Computed values

trigonal Pb6SiO8(10-10) surface (P31c, no. 159)
functional: r2SCAN
surface energy: 0.24 J/m²

monoclinic BeTiGe3O9 (C2/m, no. 12)
functional: HSE06
calculated band gap: 3.76 eV

MgAl2SiAs4 (Cmcm)
functional: r2SCAN
calculated least direct gap: 1.87 eV

rhombohedral LiRuO3 (R3c, no. 161)
functional: r2SCAN
lowest optical vibration at Γ: 194 cm⁻¹

tetragonal ordered ZnSn0.5Ge0.5N2 (P-4m2, no. 115), temperature: 300, grain: 20
functional: Boltzmann equation in PET-MAD, on a structure that the potential relaxed and DFT didn't
mean lattice thermal conductivity at 300 K by the Boltzmann equation in a learned potential: 53.68 W/(m K)
lattice thermal conductivity in its best direction at 300 K by the Boltzmann equation in a learned potential: 58.95 W/(m K)
lattice thermal conductivity in its worst direction at 300 K by the Boltzmann equation in a learned potential: 43.15 W/(m K)
ratio of the best direction's lattice thermal conductivity to the worst's at 300 K by the Boltzmann equation in a learned potential: 1.37
mean lattice thermal conductivity with one isotope of each element at 300 K by the Boltzmann equation in a learned potential: 62.89 W/(m K)
mean width of the phonons, as a share of their frequency, at 300 K by the Boltzmann equation in a learned potential: 0.45 %

wurtzite GaN (P63mc)
functional: an independent-particle absorption spectrum (r²SCAN, shifted to HSE06's gap)
calculated height of the onset of absorption above the band gap: 0.02 eV
birefringence at 589 nm: 0.028
refractive index at 589 nm: 2.29
experimental value: refractive index = 2.3 (wurtzite, 300 K)

cubic Sr4Re6O19(211) surface (I23, no. 197)
functional: r2SCAN
surface energy: 1.13 J/m²

trigonal MgZnAsBr (P-3m1, no. 164)
functional: r2SCAN
net moment: 0.00 μB per atom

monoclinic Ba2YAlO5 (P2_1/m, no. 11)
functional: r2SCAN
energy of formation: -3.36 eV per atom

tetragonal RuGa2Al (P4_2nm, no. 102)
functional: r2SCAN
net moment: 0.00 μB per atom

orthorhombic Tl4BaSe7 (Pmn2_1, no. 31)
functional: r²SCAN+rVV10
volume: 30.4 Å³ per atom

cubic Ag3Ge5P6 (I-43m, no. 217)
functional: r²SCAN+rVV10
energy of formation: -0.05 eV per atom

monoclinic MnAl6C5 (P2/c, no. 13)
functional: r2SCAN
density: 3.35 g/cm³
energy above competing phases: 97 meV/atom
cohesive energy: 5.35 eV/atom

monoclinic MoTc4Si3 (C2/m, no. 12)
functional: r2SCAN
spread of the superconducting gap over the Fermi surface in r2SCAN, with any correction for spin-orbit coupling: 43 %
London penetration depth without defects in r2SCAN, with any correction for spin-orbit coupling: 106 nm
coherence length without defects in r2SCAN, with any correction for spin-orbit coupling: 9 nm
product of λ and the phonons' mean square energy in r2SCAN, with any correction for spin-orbit coupling: 439 meV²
logarithmic mean energy of the phonons that couple in r2SCAN, with any correction for spin-orbit coupling: 16.3 meV

theta-aluminum oxide, temperature: 300
functional: r2SCAN
lattice thermal conductivity in its best direction at 300 K by the Boltzmann equation in r2SCAN: 49.69 W/(m K)
mean lattice thermal conductivity with one isotope of each element at 300 K by the Boltzmann equation in r2SCAN: 37.94 W/(m K)
share of the heat-carrying phonons' scattering that is by four-phonon collisions at 300 K by the Boltzmann equation in r2SCAN: 3.3 %
free path beyond which half of the heat is carried at 300 K by the Boltzmann equation in r2SCAN: 51.5 nm
lattice thermal conductivity along a at 300 K by the Boltzmann equation in r2SCAN: 28.24 W/(m K)
lattice thermal conductivity along b at 300 K by the Boltzmann equation in r2SCAN: 49.69 W/(m K)
experimental value: Al2O3 (corundum, R-3c): thermal conductivity = 0.3 W/(cm K) (in the basal plane, 298 K)

cubic PdPtBe2 (Fm-3m, no. 225), spin-orbit: if heavy
functional: the Boltzmann equation for a metal (on r²SCAN's electron-phonon coupling, with PBEsol's spin-orbit correction)
phonon-limited resistivity at 300 K: 8.46 μΩ cm
phonon-limited resistivity at 300 K along the best direction in r2SCAN, with any correction for spin-orbit coupling: 8.46 μΩ cm
ratio of the highest to the lowest resistivity by direction in r2SCAN, with any correction for spin-orbit coupling: 1.00
mean free path of electrons at 300 K in r2SCAN, with any correction for spin-orbit coupling: 17.2 nm
Drude lifetime of the electrons at 300 K in r2SCAN, with any correction for spin-orbit coupling: 12.9 fs
resistivity at 300 K of a square wire 8 nm wide in r2SCAN, with any correction for spin-orbit coupling: 25.3 μΩ cm

trigonal La8LuAgSi6O26 (P3, no. 143)
functional: r2SCAN
volume: 13.8 Å³ per atom

Pd3PtZn4 (I4/mmm), spin-orbit: if heavy
functional: the Boltzmann equation for a metal (r²SCAN, scaled by Ziman's formula, with PBEsol's spin-orbit correction)
phonon-limited resistivity at 77 K by Ziman's formula: 0.84 μΩ cm

triclinic Mn4Sb2S7 (P-1, no. 2)
functional: r²SCAN+rVV10, with PBEsol+U's ε∞
highest vibration at Γ, with the longitudinal shift: 320 cm⁻¹
largest principal refractive index: 3.69

hexagonal NiBe3Al2 (P6_3/mmc, no. 194)
functional: r2SCAN
logarithmic mean energy of the phonons that couple: 36.2 meV
product of λ and the phonons' mean square energy in r2SCAN: 489 meV²

triclinic Li3Sc3Mo4S14 (P1, no. 1)
functional: r2SCAN
volume: 19.6 Å³ per atom

monoclinic Li13Ni6Ge5O21F3 (Cm, no. 8)
functional: r2SCAN
density: 4.82 g/cm³
energy above competing phases: 26 meV/atom

tetragonal SrCaAuBi(100) surface (P4/nmm, no. 129)
functional: r2SCAN
surface energy: 0.55 J/m²

cubic MnTaTe(211) surface (F-43m, no. 216), spin-restricted
functional: r²SCAN+rVV10
remark: may be polar
surface energy: 2.21 J/m²